| compound | case | functional | remark | ΔE_a,app (covered − clean), with gas-phase reference states [eV] |
|---|---|---|---|---|
| the reaction Ru(CH2CHCH2)2(cod)* → Ru(CH2CHCH2)2* + cod* on Ru(0001) precovered with 7.5 CO per nm² | 1.59 nm² cell, cod: 1,5-cyclooctadiene | r2SCAN+rVV10//rev-vdW-DF2 | the same calculation in rev-vdW-DF2 missed its lab check on clean surfaces' barriers; only an estimate, as no saddle converged; the clean surface's value is doubtful | 0.69 |